We ran RPBE//r2SCAN+rVV10 on the reaction C7H15F3NSi* → CH2* + C6H13F3NSi* at a full inhibitor layer of (dimethylamino)dimethyl(3,3,3-trifluoropropyl)silane (bound by SiMe2(C2H4CF3)(NMe2) → SiC7H15NF3* + ½ H2; 1.9 per nm²) on bare Ru(0001) surface (lateral cell area: 1.57 nm²) (remark: r2SCAN+rVV10 missed its lab check on layers' densities and losses; the products may lie far above their lowest places) and found that its reaction energy (to the adsorbed products) is 0.15 eV.

When the reaction Ru(cymene)(chd·H)* + H2 → Ru(chd·H)(H2)* + cymene (with the co-reactant's H-H bond parted) on amorphous Si3N4 with 4.3 NH2 and 4.3 NH per nm², carrying the product of N-H* + Ru(cymene)(chd) → N-Ru(cymene)(chd·H)* (lateral cell area: 1.16 nm²) is calculated with r2SCAN+rVV10 (remark: not checked against measurements; its edge-sharing tetrahedra may be unusually reactive; one patch of a glass that a learned potential made; the reference surface relaxed to a lower form; the slab has a lower form; the surface rearranged as it relaxed), the reaction energy (from the separated reactants to the adsorbed products) is -0.51 eV, the reaction energy (from the separated reactants to the separated products) is 0.29 eV and the desorption energy of the gaseous product is 0.79 eV.

When the reaction Ru(EtCp)(dmpd) → C14H19Ru* + H* (by C-H scission; Ru(EtCp)(dmpd) = (2,4-dimethylpentadienyl)(ethylcyclopentadienyl)ruthenium) on clean TiSi2(001) with the C54 structure (lateral cell area: 1.57 nm²) is calculated with rev-vdW-DF2//r2SCAN+rVV10 (remark: not checked against measurements; other bonds change too; the slab has a lower form), the reaction energy (from the separated reactants to the adsorbed products, with the surface annealed) is -3.43 eV.

When the reaction Ge-H* + MoCl5 → Ge-Cl* + MoHCl4 on Ge(100)-(2×1), with one H on each dimer atom (1.28 nm² cell) is calculated with HSE06-D3(BJ)//r2SCAN+rVV10 (remark: not checked against measurements), the reaction energy (from the separated reactants to the separated products) is -0.23 eV.

We ran rev-vdW-DF2//r2SCAN+rVV10 on the reaction [C6H5S]* + MoCl5 → Cl* + [C6H5S]MoCl4* at a full inhibitor layer of benzenethiol (bound by PhSH → C6H5S* + ½ H2; 2.8 per nm²) on clean TiN(100) (lateral cell area: 1.78 nm²) (remark: not checked against measurements; in the adsorbed product the ligand only bridges to the surface) and found that its reaction energy (from the separated reactants to the adsorbed products) is -2.30 eV.

We ran rev-vdW-DF2//r2SCAN+rVV10 on the reaction HfCp2Cl2 → Hf(C5H5)Cl2* + C5H5* (with further changes of bonds; HfCp2Cl2 = dichlorobis(cyclopentadienyl)hafnium) on disordered RuO2 layer on Ru(0001), with 3.8 OH per nm² (a model of ruthenium's native oxide) (lateral cell area: 1.57 nm²) (remark: not checked against measurements; its electronic state is in doubt; one patch of a glass that a learned potential made; other bonds change too) and found that its reaction energy (from the separated reactants to the adsorbed products) is -1.41 eV.

When the reaction [C4H9O3P]H* + MoO2Cl2 → [C4H9O3P]MoOCl2(OH)* at a full inhibitor layer of butylphosphonic acid (bound by BuPO3H2 → PC4H10O3* + ½ H2; 5.4 per nm²) on bare Co(0001) surface (lateral cell area: 1.47 nm²) is calculated with r2SCAN+rVV10 (remark: not checked against measurements), the reaction energy (from the separated reactants to the adsorbed products) is 1.32 eV.

We ran HSE06-D3(BJ)//r2SCAN+rVV10 on the reaction [C2H5O]* + Ru(tmm)(CO)3 → [C2H5O]Ru(tmm)(CO)2* + CO (Ru(tmm)(CO)3 = tricarbonyl(trimethylenemethane)ruthenium) at a full inhibitor layer of ethanol (bound by EtOH + OH* → C2H5O* + H2O; 3.4 per nm²), less one molecule per cell, on amorphous MoO3 with 4.1 OH/nm² (model of the native oxide on Mo) (lateral cell area: 1.46 nm²) (remark: not checked against measurements; one patch of a glass that a learned potential made) and found that its reaction energy (from the separated reactants to the adsorbed products) is 1.08 eV and its reaction energy (from the separated reactants to the separated products) is 1.30 eV.

When the reaction Si-H* + HfCp(NMe2)3 → Si-NMe2* + HfH(C5H5)(NMe2)2 (HfCp(NMe2)3 = (cyclopentadienyl)tris(dimethylamido)hafnium) on SiO2(101) (α-cristobalite, 4.9 Si-H/nm²) (lateral cell area: 1.63 nm²) is calculated with rev-vdW-DF2//r2SCAN+rVV10 (remark: not checked against measurements), the reaction energy (from the separated reactants to the adsorbed products) is 0.18 eV, the reaction energy (from the separated reactants to the separated products) is 0.16 eV and the desorption energy of the gaseous product is -0.02 eV.

When the reaction C11H26NSi* + H2O → C11H27NSi + OH* at a full inhibitor layer of (dimethylamino)dimethyl(octyl)silane (bound by SiMe2(nOct)(NMe2) → SiC11H26N* + CH3*; 1.3 per nm²) on bare W(110) surface (lateral cell area: 1.48 nm²) is calculated with RPBE//r2SCAN+rVV10 (remark: r2SCAN+rVV10 missed its lab check on layers' densities and losses), the reaction energy (from the separated reactants to the separated products) is -1.11 eV and the reaction energy (from the separated reactants to the separated products, with the surface annealed) is -1.09 eV.

We ran HSE06-D3(BJ)//r2SCAN+rVV10 on the reaction Ru(acac)2(CO)2 → Ru(acac)(CO)2* + acac* (Ru(acac)2(CO)2 = bis(acetylacetonato)dicarbonylruthenium) on m-ZrO2(-111) hydroxylated with 4.5 bridging OH nm⁻² (lateral cell area: 1.33 nm²) (remark: not checked against measurements) and found that its reaction energy (from the separated reactants to the adsorbed products, with the surface annealed) is -2.48 eV.

When the reaction Cl* + aniline → NHPh* + HCl on m-HfO2(-111) with surface chlorine in both bridging (6.9 nm⁻²) and terminal (2.3 nm⁻²) positions (lateral cell area: 1.31 nm²) is calculated with optB88-vdW//r2SCAN+rVV10 (remark: not checked against measurements; includes the strain of a crowded layer), the reaction energy (from the separated reactants to the adsorbed products) is 0.44 eV, the reaction energy (from the separated reactants to the separated products) is 0.70 eV and the desorption energy of the gaseous product is 0.26 eV.

When the reaction MoF6 → MoF6* (between the inhibitors) at a full inhibitor layer of trimethoxy(propyl)silane (bound by Si(nPr)(OMe)3 → SiC5H13O2* + CH2O* + ½ H2; 2.0 per nm²) on bare Mo(110) surface (lateral cell area: 1.54 nm²) is calculated with r2SCAN+rVV10 (remark: not checked against measurements; other bonds change too), the reaction energy (from the separated reactants to the adsorbed products) is -4.21 eV.

We ran r2SCAN+rVV10 on the reaction [C4H9S]* + MoO2Cl2 → Cl* + [C4H9S]MoO2Cl at a full inhibitor layer of butanethiol (bound by BuSH + OH* → C4H9S* + H2O; 5.8 per nm²), less one molecule per cell, on hydroxyl-covered hexagonal La2O3(0001) (OH coverage 10.0 nm⁻²) (lateral cell area: 1.20 nm²) (remark: not checked against measurements; other bonds change too; the slab has a lower form; the surface has many forms, and lower ones may exist) and found that its reaction energy (from the separated reactants to the separated products) is -0.06 eV.

When the reaction C2H5O* + H2O → EtOH + OH* at a full inhibitor layer of ethanol (bound by EtOH + OH* → C2H5O* + H2O; 5.6 per nm²) on Cu2O(100) with 5.6 bridging OH per nm² (a model of copper's native oxide) (1.43 nm² cell) is calculated with r2SCAN+rVV10 (remark: this method missed its lab check on layers' densities and losses; the gaseous product is hardly bound there), the reaction energy (from the separated reactants to the adsorbed products) is 0.26 eV.

We ran rev-vdW-DF2//r2SCAN+rVV10 on the reaction O-H* + SiHCl3 → O-SiHCl2* + HCl on amorphous Al2O3 with 7.2 OH per nm² (1.11 nm² cell) (remark: not checked against measurements; one patch of a glass that a learned potential made; other bonds change too; the slab has a lower form) and found that its reaction energy (from the separated reactants to the adsorbed products) is -1.27 eV.

When the reaction Ru(EtCp)2 → Ru(EtCp)* + EtCp* (Ru(EtCp)2 = bis(ethylcyclopentadienyl)ruthenium) on bare Ta(110) surface (lateral cell area: 1.23 nm²) is calculated with r2SCAN+rVV10 (remark: not checked against measurements), the reaction energy (from the separated reactants to the adsorbed products) is -5.47 eV.

We ran rev-vdW-DF2//r2SCAN+rVV10 on the reaction MoOCl4 → MoOCl3* + Cl* (opening one of the surface's Si-Si bonds) on Si(110), with one H on each top Si atom (1.25 nm² cell) (remark: not checked against measurements; a structure isn't fully relaxed; the path runs on past a lower product) and found that its reaction energy (from the separated reactants to the adsorbed products) is 0.42 eV.

We ran r2SCAN+rVV10 on the reaction Si-H* + MoO2Cl2 → Si-(MoO2Cl2·H)* on Si0.5Ge0.5(100)-(2×1), with one H on each dimer atom (1.22 nm² cell) (remark: not checked against measurements; one random arrangement of the alloy) and found that its reaction energy (from the separated reactants to the adsorbed products) is -0.66 eV.

We ran RPBE//r2SCAN+rVV10 on the reaction MoO2(acac)2 → MoO2(acac)* + acac* (MoO2(acac)2 = bis(acetylacetonato)dioxomolybdenum) on bare Cu(111) surface (lateral cell area: 1.48 nm²) (remark: not checked against measurements) and found that its reaction energy (from the separated reactants to the adsorbed products, with the surface annealed) is 1.93 eV.

We ran rev-vdW-DF2//r2SCAN+rVV10 on the reaction MoCl5 → MoCl4* + Cl* at a full inhibitor layer of butanethiol (bound by BuSH → C4H9S* + H*; 4.4 per nm²), less one molecule per cell, on pristine NiSi(010) in the Pnma setting, where b is the smallest lattice parameter (lateral cell area: 1.13 nm²) (remark: not checked against measurements; the reference layer relaxed to a lower form; the slab has a lower form) and found that its reaction energy (from the separated reactants to the adsorbed products) is -1.42 eV.

We ran r2SCAN+rVV10 on the reaction MoO2Cl2 → MoOCl2* + O* at a full inhibitor layer of aniline (bound by aniline → C6H6N* + ½ H2; 3.9 per nm²) on clean c-TaN(100), distorted (lateral cell area: 1.54 nm²) (remark: not checked against measurements; its electronic state is in doubt; other bonds change too; the ideal slab's distortion is peculiar to this cell) and found that its reaction energy (from the separated reactants to the adsorbed products) is -3.58 eV.